Simulation summary

NaAlOSe (Pmc21) by r²SCAN -> conduction-band effective mass 0.31 m₀
GaRb2CsO3 (No. 12) by r²SCAN -> conduction-band effective mass 0.39 m₀
Cs2GeI2Br4 (I4/mmm) by r2SCAN+rVV10 -> conduction-band effective mass 0.32 m₀
Tl2FePu3O12 (C2/m) by r²SCAN -> conduction-band effective mass 5.70 m₀
Ra2NpS6 (P42/nmc) by r2SCAN+rVV10 -> conduction-band effective mass 3.70 m₀
PuLi2I6 (No. 162) by r2SCAN+rVV10 -> conduction-band effective mass 10.00 m₀
TlRbB2Cl8 (No. 147) by r2SCAN+rVV10 -> conduction-band effective mass 1.40 m₀
SnBa4P4 (No. 137) by r2SCAN+rVV10 -> conduction-band effective mass 0.78 m₀
CoAc3O6 (No. 36) by r2SCAN+U -> conduction-band effective mass 17.00 m₀
Ca3Sc2NpN6 (C2/m) by r²SCAN -> conduction-band effective mass 2.60 m₀
Rb2ZrAs2 (Ibam) by r2SCAN+rVV10 -> conduction-band effective mass 1.80 m₀
marinite lithium manganese sulfate by r2SCAN+U -> conduction-band effective mass 1.30 m₀
SrBr2·H2O (Pnma) by r²SCAN -> conduction-band effective mass 0.33 m₀
Al2CaSiO6 (No. 9) by r²SCAN -> conduction-band effective mass 0.46 m₀
C4H9Cl3Sn (No. 11) by r2SCAN+rVV10 -> conduction-band effective mass 1.70 m₀
AuHgCsS2 (No. 67) by r2SCAN+rVV10 -> conduction-band effective mass 0.53 m₀
K2Nd2IrO7 (R-3c) by r²SCAN -> conduction-band effective mass 5.20 m₀
FrGdSe2 (R-3m) by r2SCAN+rVV10 -> conduction-band effective mass 0.52 m₀
TaMgCaN3 (No. 11) by r²SCAN -> conduction-band effective mass 0.51 m₀
Cd4Te3S (No. 25) by r2SCAN+rVV10 -> conduction-band effective mass 0.11 m₀
HgAu2Cs2 (No. 15) by r²SCAN -> conduction-band effective mass 0.69 m₀
Na2LiCrF6 (P21/c) by r2SCAN+U -> conduction-band effective mass 14.00 m₀
ZnCoO5P (No. 2) by r2SCAN+U -> conduction-band effective mass 3.30 m₀
PtCs3O4 (No. 139) by r²SCAN -> conduction-band effective mass 5.50 m₀